DFT results

DFT-HSE06 run on Y₂RuSi (space group Amm2, No. 38) finished: transverse speed of sound in a polycrystal = 2.454 km/s, elastic Debye temperature = 293.6 K
MACE-MPA-0 (machine-learned potential) run on YLuTa₂O₈ (space group C2, No. 5) finished: transverse speed of sound in a polycrystal = 2.898 km/s, elastic Debye temperature = 417.4 K
DFT-PBEsol run on GaAl4P4As (space group R3m) finished: transverse speed of sound in a polycrystal = 3.895 km/s, elastic Debye temperature = 468.8 K
DFT-r2SCAN run on Sn₂GeSiO₈ (space group C2/m, No. 12) finished: transverse speed of sound in a polycrystal = 4.522 km/s, elastic Debye temperature = 689.3 K
PET-OMAD-S (machine-learned potential) run on Hf₂Ta₃NbC₄ (space group C2, No. 5) finished: transverse speed of sound in a polycrystal = 3.330 km/s, elastic Debye temperature = 461.6 K
MACE-MPA-0 (machine-learned potential) run on Hf6CNO (space group P312) finished: transverse speed of sound in a polycrystal = 2.631 km/s, elastic Debye temperature = 349.7 K
PET-OMat-S (machine-learned potential) run on Pb₄Se₅S₃ (space group Cm, No. 8) finished: transverse speed of sound in a polycrystal = 1.497 km/s, elastic Debye temperature = 161.9 K
SevenNet-l3i5 (machine-learned potential) run on BaSrY₄O₈ (space group F-43m, No. 216) finished: transverse speed of sound in a polycrystal = 2.720 km/s, elastic Debye temperature = 349.5 K
PET-OMAD-S (machine-learned potential) run on Bi₄AsPSe₃S (space group Cm, No. 8) finished: transverse speed of sound in a polycrystal = 1.557 km/s, elastic Debye temperature = 174.8 K
DFT-r2SCAN run on Nb₂CoPd₃ (space group C2, No. 5) finished: transverse speed of sound in a polycrystal = 2.490 km/s, elastic Debye temperature = 339.0 K
DFT (LDA) run on LuCN₂F (space group Cmcm, No. 63) finished: transverse speed of sound in a polycrystal = 2.959 km/s, elastic Debye temperature = 446.6 K
PET-MAD-S 1.6 (machine-learned potential) run on TaNb₃Pt (space group Cmmm, No. 65) finished: transverse speed of sound in a polycrystal = 2.057 km/s, elastic Debye temperature = 265.2 K